Calculated properties

crystal & symmetry & system & method & ΔE$_{f}$ [eV] \\
\hline
LaCo2B2 & I4/mmm & neutral Co vacancy, 25-atom cell, from the pure elements & PBEsol & 3.4 \\
PtTe2 & P-3m1 & neutral Pt interstitial, 27-atom cell, Te-rich & PBEsol & 2.4 \\